DFT results

r2SCAN+rVV10 run on ordered Cd0.5Hg0.5I2 (No. 115) finished: ΔEf = -0.8 eV/atom
DFT-r2SCAN run on ruthenium monosilicide (No. 216) finished: ΔEf = 0.3 eV/atom; vs lab value: RuSi (phase not stated): formation enthalpy = -67 kJ/mol (298 K)
DFT (LDA) run on Au4C3 (R-3m) (remark: doubtful: it includes the strain energy of another functional's geometry) finished: ΔEf = 1.7 eV/atom
PET-MAD-S 1.6 (machine-learned potential) run on thallium tin lead iodide (Tl2SnPbI6) (No. 123) finished: ΔEf = -0.7 eV/atom
DFT-PBE run on ordered Hf0.25Zr0.5Ti0.25O2 (No. 38) finished: ΔEf = -3.2 eV/atom
PET-MAD-S 1.6 (machine-learned potential) run on Sc4N3F3 (C2) finished: ΔEf = -2.8 eV/atom
DFT (LDA) run on AuC2FeO6 (No. 148) (remark: not the ground state) finished: ΔEf = -1.2 eV/atom
DFT-r2SCAN run on bismuth gallium sulfide (BiGaS3) (No. 161) (remark: doubtful: it includes the strain energy of another functional's geometry) finished: ΔEf = -0.5 eV/atom
MACE-MPA-0 (machine-learned potential) run on CHfSiTa (No. 123) finished: ΔEf = -0.2 eV/atom
PBE+SOC run on gallium(III) antimonide finished: ΔEf = -0.2 eV/atom; vs lab value: formation enthalpy = -41.8 kJ/mol, or -0.217 eV/atom (298 K)
rev-vdW-DF2 run on CuNiSeTe (Pmm2) finished: ΔEf = -0.1 eV/atom
SevenNet-l3i5 (machine-learned potential) run on ordered Zn0.5Cd0.5SnO3 (No. 8) finished: ΔEf = -1.4 eV/atom